First-principles data

Formula  Space group  Functional  Lowest ω_opt(Γ) (< 0 if imaginary) [cm^-1]
NbMoSSe3  No. 156  rVV10  21.85